Compound & Symmetry & Case & Theory & Calculated band gap [eV] \\
\hline
AsGa4N3 & P3m1 & +1.5% (10-10) biaxial strain & r2SCAN & 0.0 \\
BaNiO3 (barium nickelate) & P6_3mc & - & PBEsol+DMFT & 1.8 \\
CuZn2Ge & P63/mmc & - & HSE06 & 0.0 \\
Ga3BN4 & P-43m & - & r2SCAN & 2.9 \\
Al2Ge2O7 & C2/m & - & LDA & 3.8 \\
K2PtS2 & Immm & - & HSE06@PBE & 2.4 \\
Ag3Ba2LiY2 & I4mm & -1.5% [001] uniaxial strain & HISS & 0.0 \\
YInCu & I4mm & - & LDA & 0.0 \\
PbGeSi4 & Cm & - & HSE06 & 0.5 \\
ordered CdS0.2Se0.4Te0.4 & I4mm & - & HSE06 & 0.0 \\
Ba3Bi2Ca3H3Sb & R32 & at a pressure of 4 GPa & HSE03 & 0.9 \\
CuSc2O & R3m & - & HSE06 & 0.0 \\
YTeF & R-3m & - & WC & 0.4 \\
Nb2ZrTiN4 & P3m1 & - & HSEsol & 0.0 \\
Bi4CdGa4S & R3m & - & PBEsol & 0.0 \\
LaCoAl6 & P4/mmm & - & LDA & 0.0 \\
NRe3 & P-6m2 & - & HSE06 & 0.0 \\
CaF6Sn & P312 & at a pressure of 4 GPa & QSGW & 11.9 \\
CuEuIrZn & R3m & - & HSE06 & 0.0 \\
FMgNSr & R3m & - & HSE06 & 2.4 \\
MoNbNiRu & P-1 & - & LDA & 0.0 \\
CdO3Zn2 & Cmc2_1 & - & HSE06 & 1.8 \\
C7GeSi6 & R3m & using the SnSi6C7 cell parameters & HSE06 & 2.6 \\
Hg2SSe & I-42d & - & r2SCAN+D4 & 0.0 \\